r2SCAN (VASP) predicts that Zr substituting for Si at an intrinsic stacking fault (ISF) on (111) in cubic carborundum [F-43m, no. 216] (charge 0) has a relaxation volume far from the fault of 10.9 Å^3. r2SCAN on r2SCAN+rVV10 geometries gives an N atom (bonded to 2 H and C, and to W of the surface) of intact adsorbed aniline on bare W(110) (coverage 0.88 per nm²) a ground-state Bader charge of N of -1.28 e, a Bader charge of N with the core hole (hole charge included) of -1.30 e and a gain in QTAIM electron population of the adsorbate due to the core hole (exaggerates the charge transfer) of 0.65. r2SCAN with semicore states gives an O atom (bonded to 3 In and 1 Zn at 1.99 to 2.41 Å) in amorphous indium gallium zinc oxide with an atomic ratio of In:Ga:Zn = 1:1:4 (defect-free, quenched sample 1) (remark: such values missed their lab check; a learned potential made the glass) a C_Q(¹⁷O) of -2.27 MHz. DFT (r2SCAN) gives the H-As pair (H_i–As_Si) in α-quartz silicon(IV) oxide [P3221, no. 154] (net spin 1 μB at charge -1 and 0 μB at charge -2, in a metastable form at charge -1) (remark: one charge is never the lowest (negative U); the pair isn't bound at some charges; this method missed its lab check) a charge-state transition level (-1/-2) referenced to the VBM of 5.43 eV and a charge-state transition level (-1/-2) under the CBM of 1.17 eV. RPBE-D3//r2SCAN+rVV10 predicts that aniline adsorbed on hydroxylated monoclinic HfO2(001), with 7.6 bridging OH per nm² (coverage 0.95 per nm², intact) (remark: not checked against measurements) has an E_ads (negative for stable adsorption) of -1.10 eV. hybrid DFT (HSE06) predicts that V_O near the Al2O3/In0.5Ga0.5As(001) interface (As-terminated In0.5Ga0.5As) (5.2 Å into the amorphous Al2O3 from interface 1, the upper As-terminated (001) face of In0.5Ga0.5As against Al2O3, total charge +1, reaction: H in the O vacancy → the vacancy + H on a nearby anion) (remark: one path at one site in one model; not checked against measurements) has an Ea,fwd of 3.16 eV. ωB97M-V/SMD//B3LYP-D4 gives the fifth transition state in the aqueous cleavage of the Si-O bond of SiF3-OAs(OH)2 (a cluster model of arsenic-doped oxide) by HF2⁻ (3 further explicit waters, etchant at 1 mol/L, associative path; at this point: 3 H transfers) a Wiberg index of the scissile Si–O bond to the leaving group of 0.53, an intrinsic atomic orbital partial charge on the central silicon atom of 1.96 e and a q_IAO(leaving O) of -0.91 e. HISS gives an O vacancy occupied by two H in amorphous In-Ga-Zn oxide with In:Ga:Zn = 3:2:1 (remark: a learned potential made the glass; not checked against measurements; in r2SCAN it would probably ionise first at some sites; a larger cell would probably lower r2SCAN's barrier at some sites) a standard deviation across sites of the lowest single-step barrier for H2 formation from two metal-bound H atoms in charge state 0 of 0.30 eV. LC-ωPBE-D3(BJ)/SMD//B3LYP-D4 predicts that the aqueous cleavage of the Si-O bond of Si(CH3)3-OSi(OH)3 (a cluster model of a silylated oxide or low-k film) by water (helped by H2SO4) (3 further explicit waters, etchant at 1 mol/L, its parts already together, direct path with no adduct) (remark: this method missed its lab check; the change with temperature is unreliable) has a log10 of the reaction rate per bond in 1/s from the Eyring equation at 80 °C with the preassociated etchant complex at 1 M of -1.7 and a log10 of the reaction rate per bond in 1/s from the Eyring equation at 160 °C with the preassociated etchant complex at 1 M of -0.7. HSE06 on r2SCAN geometries predicts that an O atom (neighbours Ga at 1.85 Å (which has 4 O), Zn at 2.02 Å (4 O), In at 2.23 Å (5 O); 2.41 Å from the defect) at an O vacancy (charge +1; the missing O was bonded to 1 In, 2 Ga and 1 Zn; nearest metals Ga at 1.7 Å, Zn at 1.9 Å, In at 2.5 Å, Ga at 2.7 Å and Ga at 3.0 Å) in amorphous indium gallium zinc oxide with an atomic ratio of In:Ga:Zn = 1:3:6 (remark: a learned potential made the glass; it may ionize in a larger cell; this form is never the stable one in HSE06) has a s-like net spin within the atom's PAW radius of 0.007 electrons and a p component of the local spin magnetization in the PAW sphere of 0.016 electrons. r2SCAN+rVV10//rev-vdW-DF2 gives the decomposition of adsorbed Ni(CH3NC(CH2)NCH3) to an adsorbed Ni atom and adsorbed CH3NC(CH2)NCH3 on the Si-terminated (111) surface of NiSi2 (remark: this method puts whole depositions too far uphill) a reaction energy relative to isolated adsorbed species, without coadsorbate interactions of -0.39 eV. DFT (PBEsol) gives anatase TiO2 with 1 Ga for Ti and 1 interstitial H in 16 formula units (lowest arrangement found, stress-free, space group P1, the ideal anatase cell's axes a ≤ b) (remark: not checked against measurements; includes local shifts around the defects) a mean Ti polar displacement along the a axis of 0.010 Å, an average b-axis polar displacement of titanium atoms of 0.006 Å, a mean Ti polar displacement along the c axis of 0.015 Å and an ionic dipole moment per unit volume from formal charges of 2.3 μC cm⁻². rev-vdW-DF2 gives PO* dissociation to O* and P* on the Si-terminated Mo3Si(110) surface (remark: the saddle has no imaginary mode on a rigid slab) a TS O···P distance (bond cleavage) of 1.92 Å, a Q_ads^TS (Bader, net) of -1.44 e and a ZPE correction to the forward barrier of -0.03 eV. RPBE//rev-vdW-DF2 gives the reaction Ti(NH2)CpCl* → TiCp(NH)Cl* + H* on N/Ti-terminated TiN(100) (remark: this method puts whole depositions too far uphill) a reaction energy relative to isolated adsorbed species, without coadsorbate interactions of 0.42 eV. DFT (r2SCAN) predicts that an In atom (bonded to 5 O; to 6 O without the defect; 2.55 Å from the defect) at interstitial H (charge -1; as a hydroxyl; nearest metals Ga at 2.4 Å, In at 2.6 Å, In at 2.6 Å, In at 2.6 Å and In at 2.9 Å) in amorphous indium gallium zinc oxide with an atomic ratio of In:Ga:Zn = 2:2:1 (remark: not checked against measurements; a learned potential made the glass; it may ionize in a larger cell; metals trap two of the electrons, and in HSE06 such forms are almost never as stable as charge +1; without the cell's charged background, about 0.2 eV higher per unit of positive charge; with the core hole its sign may differ) has an initial-state In 1s core-level shift (CLS) from the mean In binding energy in the defect-free film of -0.20 eV and an initial-state indium 1s core-electron binding energy minus that of the same atom without the defect of -0.22 eV. r2SCAN+rVV10 gives dimethylamine (DMA) on clean Mo(110) (coverage 0.89 per nm², intact) a net charge of the adsorbed species by Bader partitioning of 0.01 e and an adsorption-induced work function change of -0.90 eV.